First-principles data

## bare Cu(111), reaction [C6H5S]* + Hf(NMe2)4 → NMe2* + [C6H5S]Hf(NMe2)3 (Hf(NMe2)4 = tetrakis(dimethylamido)hafnium) at a full inhibitor layer of benzenethiol (bound by PhSH → C6H5S* + ½ H2; 5.4 per nm²), 1.48 nm² cell, gas at 10 Pa
transition-state theory on rev-vdW-DF2//r2SCAN+rVV10 results
remark: not checked against measurements; a lower path may exist; an inhibitor lifts off the surface, over an unknown barrier; from a constrained structure, not a true saddle; the final products' energy is unknown; with estimated vibrations
log10 of the site-normalized net reaction rate in s⁻¹ at 150 °C, with competing channels neglected: -127.8
log10 of the site-normalized net reaction rate in s⁻¹ at 250 °C, with competing channels neglected: -104.4
log10 of the site-normalized net reaction rate in s⁻¹ at 350 °C, with competing channels neglected: -88.5

## rhombohedral YOF, point defect $\mathrm{B_{F}}$
HSE06 results
remark: the carriers may be the host's own; a charge may not be stable; the host's gap may be too narrow
(3−/2−) triple acceptor level above the valence band: 5.89 eV
(3−/2−) triple acceptor level below the conduction band: 0.74 eV

## wurtzite ZnO(0001) hydroxylated with 5.6 bridging OH per nm², after substitution of 0.9 OH per nm² by Br, surface unit cell of 1.08 nm²
r2SCAN+rVV10 results
remark: a rebuilt layer, which a real surface needn't reach; the polar slab has an unscreened field
initial-state mean Bader charge of the surface zinc atoms that go on to bond 1 added Br: 1.31 e
mean Bader charge of surface Zn bonded to 1 added Br, after modification: 1.24 e
mean Zn–O back-bond length before modification, for back bonds that stay intact, surface Zn bonded to 1 of the added Br: 1.986 angstrom
post-modification average Zn–O back-bond distance (unbroken bonds) at surface Zn sites with 1 added Br: 1.958 angstrom

## 4H-SiC (P6$_3$mc), point defect $\mathrm{Ir_{Si}}$, at a hexagonal (h) Si lattice site, total spin moment 2 μB in the -1 charge state and 3 μB in the -2 charge state
HSE06 results
remark: such values missed their lab check
PL FWHM (0 K, hole capture, initial charge -2): 0.34 eV

## vanadium on Pt's site in free-standing monolayer 1T-PtSe2
rev-vdW-DF2 results
stable charge state at midgap Fermi level: 0.00 e

## Ag (Fm-3m), jump of one solute Sb atom into a neighboring Ag vacancy, 2.9 Å jump with fractional vector 0, 0.5, 0.5
PBEsol + a wind-force scattering model results
remark: the same calculation in r2SCAN missed its lab check
wind effective charge–resistivity product K for current along the hop direction (negative if the atom is pushed with the electrons): -532 μΩ·cm

## GaP, point defect $\mathrm{S_{P}}$, each chemical potential set to the energy per atom of the pure element
HSE06 results
remark: not checked against measurements
midgap formation energy: -0.01 eV
most stable charge state with the Fermi level at midgap: 1 e
defect formation energy at the valence band maximum (q = +1): -1.14 eV
defect formation energy at the valence band maximum (q = 0): 1.04 eV

## post-reaction complex in the gas-phase reaction of MoCl$_5$ with SiH(NH$_2$)$_3$ to give MoHCl$_4$ and SiCl(NH$_2$)$_3$, doublet; second reactant: a molecular model of a hydride on nitride; surface modeled: silicon nitride
ωB97X-D3(BJ) results
Si-Cl internuclear distance for the bond formed in going from reactants to products: 2.05 angstrom
Mayer bond order (MBO) of the Si–Cl bond created during the reaction: 1.17

## pristine Mo(110), C atom (in C2H5; bonded to 3 H and C, and to Mo of the surface; one of 2 alike) of the adsorbed product of the step ZnEt* → Zn* + Et* (earlier: ZnEt2 dissociates at its bond to Et), adsorption density 0.89 nm⁻²
PBEsol ΔSCF on r2SCAN+rVV10 geometries results
remark: not checked against measurements; the product may have lower forms
C 1s XPS chemical shift from C bound to 3 H and one C in gas-phase Zn(C2H5)2, with the work function of the surface before adsorption added: -0.56 eV

## H at an interstitial site in amorphous Ga-Zn oxide (Ga:Zn = 2:1 at. ratio), 168-atom model no. 3, E$_F$ = E$_{CBM}$, chemical potential from ½H$_2$
DD-PBE0 results
remark: a learned potential made the glass; not checked against measurements; includes a lasting rearrangement of the glass
formation energy of a hydroxyl with two nearby trapped electrons at the most stable site in charge state -1: -0.62 eV

## bond-breaking step that turns adsorbed IrCl(CO)$_2$ into adsorbed Ir(CO)$_2$ plus chlorine adatom on Al/Ir-terminated IrAl(110)
rev-vdW-DF2 results
d(Ir–Cl) at the transition state for the bond being cleaved: 3.21 angstrom
absolute value of the transition-state imaginary frequency, frozen slab: 24 cm⁻¹
net Bader charge of the adsorbate at the transition state: -1.63 e
zero-point vibrational energy correction to the forward reaction barrier: 0.00 eV

## amorphous HfO$_2$ film surface with an areal OH density of 6.7/nm², reaction C4H12NOSi* + H* → C4H13NOSi at a full inhibitor layer of bis(dimethylamino)dimethylsilane (bound by SiMe2(NMe2)2 + H* → SiC4H12N* + C2H7N; 1.7 per nm²), 1.19 nm² surface unit cell
r2SCAN+rVV10 results
remark: one patch of a glass that a learned potential made
d$_{TS}$(H–O) of the bond formed in the reaction: 1.10 angstrom
d$_{TS}$(O–H) of the bond cleaved in the reaction: 1.37 angstrom
d$_{TS}$(O–Hf) of the bond cleaved in the reaction: 2.24 angstrom
lower limit on the imaginary-mode wavenumber at the TS: 456 cm⁻¹
ZPE correction to the barrier: -0.05 eV

## an isolated pair of neutral Cd and Tl atoms, lowest electronic state found, spin-unrestricted
scalar-relativistic LDA results
remark: unlike r2SCAN's
N$_α$ − N$_β$ at R = 1.5 Å: 1

## short-circuited Ru(0001)/Hf$_{0.5}$Zr$_{0.5}$O$_2$(111)/Ru(0001) capacitor with a polar Pca2_1 film, 6 cation layers, ordered alloy, hcp Ru strained to match the film, abrupt interfaces, single domain, P referenced to cubic fluorite, 1/2 extra H per outermost cation at the top interface, P pointing toward that interface
RPBE on r2SCAN+rVV10 geometries results
remark: not checked against measurements
change in the top electron barrier on going from the stoichiometric to the off-stoichiometric interface: -0.08 eV

## bare W(110), C atom (bonded to 3 F and C; C-F 1.33 to 1.39 Å, C-C 1.50 Å) of intact adsorbed hexafluoroacetylacetone (enol), coverage 0.88 per nm²
RPBE ΔSCF on r2SCAN+rVV10 geometries results
remark: its lab check passed, but had no case like this
C 1s binding energy (referenced to the Fermi level, calibrated to one measured line): 291.43 eV

## amorphous phase of In-Ga-Zn-O with 4:2:3 cation stoichiometry, O atom (bonded to 3 In; 2.53 Å from the defect) at interstitial H (charge +1; as a hydroxyl; nearest metals In at 2.6 Å, In at 2.6 Å, In at 2.7 Å, Ga at 2.8 Å and In at 3.0 Å)
LAK on r2SCAN geometries results
remark: such values missed their lab check; a learned potential made the glass
¹⁷O quadrupolar coupling constant C_Q: 5.34 MHz

## O-site Cl dopant in amorphous InGaZnO (In/Ga/Zn = 1/3/2), site-averaged
DD-PBE0 results
remark: a learned potential made the glass; not checked against measurements
V_O filling energy per ½Cl$_2$ (charge 0 vacant, +1 occupied, ε$_F$ at the CBM, negative if energy is released): -0.57 eV
V_O filling energy per ½Cl$_2$ (charge +2 vacant, +1 occupied, ε$_F$ at the CBM, negative if energy is released): -2.20 eV

## gas-phase dissociative ionization e⁻ + InMe2(OCH2CF3) → InMe2 + OCH2CF3⁺ (rearranged) + 2 e⁻
r2SCAN-D4//ωB97X-D3(BJ) results
remark: not checked against measurements
reaction threshold energy from thermochemistry at 0 K: 11.45 eV

## surface-fluorinated monoclinic ZrO$_2$(-111) (F coverage: 18.0 atoms/nm²), ligand transfer F* + HI → I* + HF, which hands I to a top Zr atom (originally bonded to 5 F and 3 O), surface unit cell of 1.33 nm²
transition-state theory on rev-vdW-DF2//r2SCAN+rVV10 results
remark: r2SCAN+rVV10 missed its lab check on barriers; a lower path may exist; the starting site has a lower form; the surface is metastable, as it has a lower form
common logarithm of the reaction frequency per free site in s⁻¹ at 150 °C, gas supplied at 1 Torr: -7.7
common logarithm of the reaction frequency per free site in s⁻¹ at 250 °C, gas supplied at 1 Torr: -5.7
common logarithm of the reaction frequency per free site in s⁻¹ at 350 °C, gas supplied at 1 Torr: -4.4
log10 of the surface reaction rate constant in s⁻¹ at 150 °C, from the adsorbed state: -0.7
log10 of the surface reaction rate constant in s⁻¹ at 250 °C, from the adsorbed state: 1.7
log10 of the surface reaction rate constant in s⁻¹ at 350 °C, from the adsorbed state: 3.4

## amorphous phase of In-Ga-Zn-O with 1:1:2 cation stoichiometry, Ga atom (bonded to 4 O; 3.40 Å from the defect) at an O vacancy (charge +2; the missing O was bonded to 1 In and 2 Ga; nearest metals In at 2.2 Å, Ga at 3.0 Å, Ga at 3.0 Å, Zn at 3.1 Å and Ga at 3.4 Å)
r2SCAN results
remark: such values missed their lab check; a learned potential made the glass
⁷¹Ga quadrupolar coupling constant C_Q: 6.0 MHz
EFG asymmetry parameter η: 0.62

## gas-phase dissociative electron attachment e⁻ + SiEt(NMe2)3 → Si(NMe2)3 + C2H5⁻
ωB97M-V//ωB97X-D3(BJ) results
remark: not checked against measurements
reaction threshold energy from thermochemistry at 0 K: 4.08 eV

## Ta$_5$Ge$_3$ (I4/mcm)
r2SCAN results
lattice parameter a: 10.108 angstrom
unit cell dimension c: 5.158 angstrom
experiment: a = 6.599, c = 12.01 Å (α)

## transfer of the cyclopentadienyl ring from adsorbed CpAl(N(CH$_3$)$_2$)2 to the Al/Ni-terminated NiAl(110) surface to leave adsorbed Al(N(CH$_3$)$_2$)2
optB88-vdW//rev-vdW-DF2 results
remark: this method puts whole depositions too far uphill
reaction energy for separately adsorbed reactants and products: 0.19 eV

## Al (Fm-3m), close-packed B-type step (triangular microfacet) on the (111) surface, non-reconstructed (775) vicinal slab, 1 ML step height, 15.6 Å terrace width
LDA on rescaled PBEsol geometries results
remark: rough, as it depends on the slab's thickness; such dipoles came out smaller than the few measured ones
step-induced dipole moment μ per edge repeat (μ > 0 lowers the work function): -0.010 D

## the reaction TaNI* + H* → TaN* + HI* on N-terminated ε-TaN(10-11)
harmonic transition-state theory on RPBE//rev-vdW-DF2 results
remark: only an estimate, as no saddle converged
log10 of the forward rate constant in s⁻¹ at 200 °C, per site at unit coverages: -19.0
log10 of the forward rate constant in s⁻¹ at 300 °C, per site at unit coverages: -13.5
log10 of the forward rate constant in s⁻¹ at 400 °C, per site at unit coverages: -9.7
log10 of the reverse rate constant in s⁻¹ at 300 °C, per site at unit coverages: 8.2

## the aqueous cleavage of the Si-O bond of SiF-O at a corner of the cage Si4O6, whose other corners bear H (a cluster model of SiO2) by HF with H3O⁺, 3 further explicit waters, etchant at 1 mol/L, its parts already together, associative path
r2SCAN-D4/SMD//B3LYP-D4 results
remark: this method missed its lab check
complexation free energy at 25 °C (reactant complex minus separated reactants): 37.0 kJ mol⁻¹
G(TS1) − G(separated reactants) for Si–F bond formation with H transfer at 25 °C: 43.2 kJ mol⁻¹
ΔG of the adduct intermediate with respect to the separate reactants at 25 °C: 23.9 kJ mol⁻¹
G(product complex) − G(separated reactants) at 25 °C: -55.5 kJ mol⁻¹

## clean Si$_{0.25}$Ge$_{0.75}$(001)-(2×1) surface, reaction SiH4(g) → SiH3* + H* (dissociative adsorption) at the two atoms of one dimer (bare Si and bare Si), surface cell area 2.51 nm²
transition-state theory on r2SCAN+rVV10 results
remark: this method missed its lab check on barriers; one random arrangement of the alloy
log10 of the number of barrier crossings per second per free site from the gas at 1 Torr, 300 °C: 3.3
log10 of the number of barrier crossings per second per free site from the gas at 1 Torr, 400 °C: 3.2
log10 of the number of barrier crossings per second per free site from the gas at 1 Torr, 500 °C: 3.2
log10 of the surface reaction rate constant in s⁻¹, starting from the adsorbed state, at 300 °C: 10.1
log10 of the surface reaction rate constant in s⁻¹, starting from the adsorbed state, at 400 °C: 10.3
log10 of the surface reaction rate constant in s⁻¹, starting from the adsorbed state, at 500 °C: 10.5

## cubic BAs
PBEsol results
lattice parameter a: 4.778 angstrom
experiment: a = 4.777 Å

## O$_2$ molecule at an interstitial site in amorphous InGaZnO with an In:Ga:Zn ratio of 3:1:2, at a site beside a void where it rests at charge 0 as a triplet O2 molecule, with O bonded to Zn at 2.48 Å, and O bonded to In at 2.46 Å, Fermi level at the conduction band minimum, against O2 gas
HISS results
remark: a learned potential made the glass; not checked against measurements, and a related check on crystals missed; without dispersion; one site in one model
E$_{form}$, charge state 0: 1.88 eV
E$_{form}$, charge state -1: 0.45 eV
E$_{form}$, charge state -2: -0.63 eV

## Ti in place of one Rh atom 1.2 Å below the Rh(110) surface
rev-vdW-DF2 results
remark: this method missed its lab check on pure metals
E$_{sub}$ (Ti replacing Rh, solid Ti and Rh as references): -2.66 eV
segregation energy ΔE$_{seg}$ referenced to a like site 5.2 Å beneath the surface (negative values favour this site): -0.17 eV

## Cu2O(100) with 5.6 bridging OH per nm² (a model of copper's native oxide), reaction OH* + AcOH → OAc* + H2O (AcOH = acetic acid), 1.43 nm² cell
r2SCAN+rVV10 results
product-state length of the newly formed Cu–O bond: 1.96 angstrom

## perovskite-phase SrTiO$_3$ with Zr occupying 1 of the Ti sites in 4 formula units, (110) film, +2% epitaxial strain, P1 structure, pseudocubic cell with a ≤ b
PBEsol results
remark: not checked against measurements; for one orientation of the dopants
lattice parameter a: 3.953 angstrom
length of lattice vector b: 3.961 angstrom
cell length c: 4.026 angstrom
volume per formula unit: 63.00 Å3
average bond angle at anions shared by neighboring octahedra: 165.9 °
largest departure of a unit-cell angle from 90°: 2.0 °